First-principles data

| Compound | System | Method | Remark | Result |
|---|---|---|---|---|
| α-cristobalite SiO2(101) with 4.9 single silanols per nm² | band of the Si-O stretch of O bonded to Si and Zn (one mode per cell) at the reacting site after the step Zn-O-H* + HfCl4 → Zn-O-HfCl3* + HCl (earlier: ZnMe2 binds at O-H and loses Me as CH4, then H2O replaces the grafted group's Me with OH, releasing CH4), 1.6 nm² cell | r²SCAN+rVV10 | not checked against measurements; the product may have lower forms | infrared intensity (per cell, field normal to the surface) 140 km/mol |
| clean (2 × 1) Si(001) surface | band of the Ge-H stretch of GeH2 bonded to Ge (mixed with the antisymmetric Ge-H stretch of GeH2 bonded to two Ge; the higher in wavenumber of 2 such; one mode per cell) at the reacting site after the step Ge2H6(g) → Ge2H5* + H* (at the two atoms of one dimer (bare Si and bare Ge)), supercell cross-section 2.4 nm² | DFT (PBEsol) | not checked against measurements; the product may have lower forms; rough, from few k-points | infrared intensity (per cell, summed over both in-plane directions) 58 km/mol |